Simulation summary

Task: estimate the r2SCAN meta-GGA result for the (100) surface of PbSn2O6 (space group P42/mnm).
Answer: surface energy per unit area 1.25 J/m^2

Task: estimate the the study of adsorption in HSE06+D4 (starting from r²SCAN's structures) result for the (100) surface of ZnNi3O4 (space group I4/mmm) (slab: large).
Answer: ΔE_ads(OH) at the HSE06-D4 level 1.84 eV

Q: What does G0W0 with spin-orbit coupling give for KMg₂HTe₂ (space group P4/mmm, #123)?
A: The computed Eg is 3.34 eV.

Task: estimate the HSE06 hybrid DFT result for LaBiAl₂O₆ (space group Cmc2₁, #36).
Answer: computed Eg (direct) 4.48 eV

Q: What does r²SCAN+rVV10 give for Th₂O₂TeS (space group P4/nmm, #129)?
A: The bulk modulus is 59 GPa.

Task: estimate the r2SCAN meta-GGA result for Th₂SnO₅ (space group P-3m1, #164).
Answer: computed Eg 2.54 eV

Task: estimate the r2SCAN meta-GGA result for Ni₂Pt₇(2-1-11) (space group P-31m, #162).
Answer: surface energy per unit area 1.76 J/m^2

Task: estimate the r2SCAN meta-GGA result for CoNi₆Ge(100) (space group Fm-3m, #225).
Answer: surface energy per unit area 2.29 J/m^2

Task: estimate the r2SCAN meta-GGA result for Ti₆C₅ (space group P3₁12, #151).
Answer: bulk modulus 215 GPa

Task: estimate the r2SCAN meta-GGA result for Ga₂AlSe₃ (space group P-3c1, #165).
Answer: net spin moment 0.00 μB per atom

Task: estimate the r2SCAN meta-GGA result for Ba₂Pd₆Si(11-20) (space group R-3m, #166).
Answer: surface energy per unit area 0.92 J/m^2

Task: estimate the r²SCAN+rVV10 result for NbPS(001) (space group Immm, #71).
Answer: surface energy per unit area 0.81 J/m^2